SiIrGe (space group P63/mmc)
functional: SCAN
density of states within about 0.2 eV of the Fermi energy: 0.704 states/eV per atom

WMo₂CrN₄ (space group No. 164)
functional: PBE
density of states within about 0.2 eV of the Fermi energy: 0.490 states/eV per atom

PdCo3 (space group Fm-3m)
functional: PET-OMat-S (machine-learned potential)
E_form: 0.2 eV/atom

zinc-blende SiGe (space group No. 216)
functional: GFN1-xTB (tight binding)
G_VRH: 38.95 GPa
polycrystalline Young's modulus (Hill): 99.86 GPa
total-energy difference E − E_R3̄m: 18.94 meV atom⁻¹

GaAl3N4 (space group Cm)
functional: PET-OMat-S+D3(BJ) (machine-learned potential)
cell volume per atom: 11 Å^3/atom

Al2PAs (space group R-3m), +2% biaxial strain in the (0001) plane
functional: PBE
lattice strain perpendicular to the (0001) planes: -1.888 %

Zr₂SiGeTe₈ (space group No. 47)
functional: r2SCAN
density: 5.675 g/cm^3
mean nearest-neighbor separation: 2.801 Å
lattice parameter along the a axis: 4.060 Å
length of lattice vector b: 9.648 Å
lattice constant c: 9.742 Å
average distance from the Zr site to its 6 nearest neighbors: 2.856 Å

InGa₃PAs₃ (space group No. 6)
functional: PBE+D3(BJ)
remark: doubtful: it includes the strain energy of another functional's geometry
E_form: -0.3 eV/atom

HfZr₂TiN₄ (space group No. 12), +2% uniaxial strain along [001]
functional: r2SCAN
density of states within about 0.2 eV of the Fermi energy: 0.367 states/eV per atom
strain energy per atom: 4.873 meV atom⁻¹
σ (uniaxial, tension positive): 6.869 GPa

CoRuSi₂ (space group No. 99)
functional: PET-MAD-S 1.6 (machine-learned potential)
cell volume per atom: 12 Å^3/atom

Mg₅Se₂Te₃ (space group No. 12)
functional: PBE
remark: doubtful
ε∞ (isotropic average): 8.010
polarization-averaged long-wavelength refractive index: 2.830

SnMgO₂, isolated sheet, +1.5% uniaxial strain along a shortest lattice vector
functional: PBE
mean nearest-neighbor separation: 2.064 Å
geometric thickness (center to center of the outermost atoms): 1.465 Å
shortest bond length from Sn to its first coordination sphere: 2.261 Å
longest Sn–neighbour distance in the first coordination sphere: 2.266 Å
lateral strain ε_lat (in-plane): -1.027 %

SrZrAl₈ (space group No. 12)
functional: PBEsol
density of states within about 0.2 eV of the Fermi energy: 0.450 states/eV per atom

Y₂Sc₄GaN₇ (space group No. 160), on the lattice of Y2Sc4InN7
functional: PBEsol
remark: doubtful: the gap is so narrow that the bands may be inverted
effective mass of electrons: 0.27 mₑ

SiGe₅N₈ (space group No. 6), -1.5% uniaxial strain along [010]
functional: PBEsol
remark: doubtful
hole effective mass mh* harmonically averaged over directions: 3.095 mₑ
strain energy per atom: 3.478 meV atom⁻¹

NaMn₂InSe₄ (space group No. 121)
functional: PBE
hole effective mass mh* harmonically averaged over directions: 1.626 mₑ
largest local magnetic moment (spin contribution): 4.045 μ_B

La2PdZn (space group P4/mmm)
functional: SCAN
remark: doubtful: it includes the strain energy of another functional's geometry
E_form: -0.6 eV/atom

Ni2Pd (space group P-6m2)
functional: PW91
density of states within about 0.2 eV of the Fermi energy: 1.955 states/eV per atom
DOS spin polarization near EF: -79.97 %
largest local magnetic moment (spin contribution): 0.788 μ_B

VW₂ (space group No. 69), +1.6% biaxial strain in the (001) plane
functional: RPBE
density of states within about 0.2 eV of the Fermi energy: 0.593 states/eV per atom
avg. Fermi velocity vF: 5.721 10⁵ m/s
strain energy per atom: 9.769 meV atom⁻¹
mean in-plane stress σ∥ (positive = tensile): 6.298 GPa

CdHgZn₂Se₄ (space group No. 156), +1% biaxial strain in the (11-20) plane
functional: Stillinger-Weber (force field)
strain energy per atom: 1.610 meV atom⁻¹
mean in-plane stress σ∥ (positive = tensile): 1.014 GPa

ZrSiTe (space group No. 129), on the lattice of ZrSiSe
functional: revPBE
density of states within about 0.2 eV of the Fermi energy: 0.274 states/eV per atom

rock-salt BaTe (space group Fm-3m), +3.6% uniaxial strain along [001], other dimensions held
functional: PBEsol
computed lowest direct bandgap: 1.807 eV

HfNb4N5 (space group Immm), at 4 GPa
functional: r2SCAN+rVV10
density of states within about 0.2 eV of the Fermi energy: 0.342 states/eV per atom

ErZnPb (space group No. 216), -1.5% biaxial strain in the (001) plane
functional: PBEsol
remark: not the ground state
cell volume per atom: 24 Å^3/atom

ZrTiSe₄, isolated sheet, -1% biaxial strain in its plane
functional: PBEsol
electron work function: 5.4 eV

GaAl3As3Sb (space group Ima2)
functional: PBE
remark: doubtful: it includes the strain energy of another functional's geometry
E_form: -0.4 eV/atom

MnP-type IrSi, +6.75% shear strain between [100] and [010]
functional: PBE
lowest ω_opt(Γ) (< 0 if imaginary): 77.73 cm⁻¹

PbCdS2 (space group P4/mmm), on the lattice of PbCdSe2
functional: rVV10
density of states within about 0.2 eV of the Fermi energy: 0.151 states/eV per atom
avg. Fermi velocity vF: 5.344 10⁵ m/s

Ba₂ScTaO₆ (space group No. 38)
functional: r2SCAN
remark: doubtful: it includes the strain energy of another functional's geometry
E_form: -3.4 eV/atom

Mn2GaSi (space group Pmn21), spins alternating (100) planes
functional: PBEsol
magnetic moment per atom: 0.0 Bohr magnetons per atom

Hg₂ZnTe₃ (space group No. 5), +2% biaxial strain in the (100) plane
functional: PBE0@PBE
computed lowest direct bandgap: 1.838 eV

Li₂Ba₂Mg₂O₅ (space group No. 164)
functional: rigid-ion Morse (force field)
C44: 60.15 GPa